First-principles data

* AlPt$_2$Sr$_2$Zn (space group Ibam, No. 72): DFT (r2SCAN) 5d orbital population per Pt atom (occupied states) 9.4, band center ε_5d − E$_F$ of occupied Pt states -3.34 eV, 3d orbital population per Zn atom (occupied states) 10, band center ε_3d − E$_F$ of occupied Zn states -7.39 eV, 3p orbital population per Al atom (occupied states) 2.3, band center ε_3p − E$_F$ of occupied Al states -3.72 eV
* Sn5Te4S (space group I4/mmm): r2SCAN+rVV10 D(E$_F$) with spin-orbit interaction 0.05 per eV per atom
* TiMnRu2 (space group Fm-3m): DFT (r2SCAN) stiffness coefficient c$_{11}$ 338 GPa, stiffness coefficient c$_{12}$ 150 GPa, stiffness coefficient c$_{44}$ 114 GPa
* CuOSY (space group P4/nmm, No. 129): DFT (r2SCAN) S NQCC (absolute value) 1.05 MHz, maximum sulfur nuclear quadrupole resonance (NQR) frequency 0.523 MHz
* SrCu2(SeO3)2Cl2 (space group P21): DFT (r2SCAN) atomic volume 16.0 A^3/atom
* Ir2FeGa (space group Fm-3m): DFT (r2SCAN) 5d orbital population per Ir atom (occupied states) 8.1, band center ε_5d − E$_F$ of occupied Ir states -3.81 eV, 3d orbital population per Fe atom (occupied states) 6.4, band center ε_3d − E$_F$ of occupied Fe states -4.46 eV, 4s orbital population per Ga atom (occupied states) 1.2, band center ε_4s − E$_F$ of occupied Ga states -8.69 eV
* AuLa$_2$P$_3$Pt$_4$ (space group P$\bar{4}$m2, No. 115): DFT (r2SCAN) reflection dip wavelength λ$_{dip}$ 670 nm, R at the reflectance dip 41 %
* La2GeI2 (space group R-3m): r2SCAN+rVV10 mean Bader atomic volume of lanthanum 24.2 Å³, mean Bader atomic volume of germanium 38.3 Å³, mean Bader atomic volume of iodine 50.0 Å³
* IrLa$_4$Pt (space group C2/m, No. 12): DFT (r2SCAN) stiffness coefficient c$_{11}$ 41.2 GPa, stiffness coefficient c$_{12}$ 41.0 GPa, stiffness coefficient c$_{13}$ 28.3 GPa, stiffness coefficient c$_{22}$ 59.0 GPa, stiffness coefficient c$_{23}$ 26.2 GPa, stiffness coefficient c$_{33}$ 73.4 GPa
* rock-salt CsCl (space group Fm-3m): r2SCAN+rVV10 stiffness coefficient c$_{11}$ 40.1 GPa, stiffness coefficient c$_{12}$ 4.3 GPa, stiffness coefficient c$_{44}$ 2.6 GPa
* Mn$_4$Nb$_5$P$_4$ (space group I4/m, No. 87): DFT (r2SCAN) formation energy from the elements -0.80 eV per atom
* CuSiTm (space group P6$_3$/mmc, No. 194): DFT (r2SCAN) mean net atomic charge of Tm from Bader analysis 1.66 e, mean net atomic charge of Cu from Bader analysis -0.63 e, mean net atomic charge of Si from Bader analysis -1.03 e